compound & system & theory & remark & mean energy of the lowest minority-spin Ti d level in the conduction band (above the valence band edge) [eV] & bottom of the lowest minority-spin Ti d level in the conduction band (above the valence band edge) [eV] & top of the lowest minority-spin Ti d level in the conduction band (above the valence band edge) [eV] & filling of the lowest minority-spin Ti d level in the conduction band [%] & share on Ti of the lowest minority-spin Ti d level in the conduction band [%] \\
\hline
Ti-doped InGaZnO$_{4}$ (R3m, 25% of Ga sites substituted, 3.1×10²¹ cm⁻³) & crystal with Ga and Zn in separate layers, periodic array of neutral dopants, at the undoped r2SCAN lattice, no spin-orbit coupling & LAK on r2SCAN geometries & not checked against measurements; dopant states pin the Fermi level, so the carrier count is an estimate & 4.17 & 3.97 & 4.29 & 0.0 & 68 \\